First-principles data

| Crystal | System | Theory | Remark | Mean displacement of the anion sublattice relative to the cation sublattice [angstrom] | Path-averaged Z* per anion [e] |
|---|---|---|---|---|---|
| polar o-ZrO2 with 6.25% of the cations replaced by Ce | -3% biaxially strained (111) film, disorder represented by a single Zr30Ce2O64 SQS, concerted polarization flip via Pbcm as the oxygens pass between cations from one side of their plane to the other | r²SCAN+rVV10 | - | 0.669 | -2.03 |
| wurtzite GaN with Mg on 8.33% of the cation sites and Zr on 8.33% of the cation sites | stress-free, one quasi-random Ga40Mg4Zr4N48 cell, uniform polarization reversal through the layered hexagonal structure | r²SCAN+rVV10 | - | 1.235 | -2.99 |
| polar orthorhombic (Pca21) HfO2 with La on 12.5% of the cation sites, Ce on 6.25% of the cation sites and compensating vacancies on 3.12% of the O sites | stress-free, one quasi-random Hf26La4Ce2O62 cell, uniform polarization reversal with the polar and spacer layers swapping roles | r²SCAN+rVV10 | the polar phase is strongly distorted | 0.345 | -1.98 |
| HfO2:La (Pca2₁, 6.25% cation-site substitution, 1.56% of O sites vacant for charge balance) | zero stress, single Hf30La2O63 SQS, homogeneous polarization switching via Pbcm, O ions crossing the cation planes | r²SCAN+rVV10 | - | 0.694 | -2.05 |
| ZrO2:Y (Pca2₁, 6.25% cation-site substitution, 1.56% of O sites vacant for charge balance) | Zr30Y2O63 SQS (one configuration), (001) film strained biaxially by -2%, collective polarization reversal, o-t-o path | r²SCAN+rVV10 | - | 0.553 | -2.05 |
| polar orthorhombic (Pca21) HfO2 with Al on 12.5% of the cation sites and F on 6.25% of the anion sites | stress-free, one quasi-random Hf28Al4O60F4 cell, uniform polarization reversal with oxygen crossing the cation planes, through Pbcm | r²SCAN+rVV10 | a more distorted form of the stress-free polar phase is lower | 0.885 | -1.90 |
| wurtzite GaN with Be on 2.08% of the cation sites and O on 2.08% of the anion sites | stress-free, one quasi-random Ga47BeN47O cell, uniform polarization reversal through the layered hexagonal structure | r²SCAN+rVV10 | - | 1.275 | -2.94 |
| polar orthorhombic (Pca21) ZrO2 with Ge on 6.25% of the cation sites, with the dopants filling adjacent cation planes in turn, normal to the polar phase's c axis | stress-free, Zr30Ge2O64 cell, uniform polarization reversal through the tetragonal structure | r²SCAN+rVV10 | - | 0.454 | -1.94 |